Calculated properties

| crystal | symmetry | theory | result |
|---|---|---|---|
| orthorhombic aluminum oxyfluoride | Pmmn, #59 | r2SCAN+rVV10 | ρ 3.53 g/cm³; E_compound − E_competing phases 73 meV per atom; cohesive energy (E_coh) 6.03 eV/atom |
| orthorhombic ZrB₂C₂ | Pbam, #55 | PBE | ρ 4.83 g/cm³; E_compound − E_competing phases 184 meV per atom; cohesive energy (E_coh) 7.31 eV/atom; density of states at the Fermi energy 0.16 per eV per atom |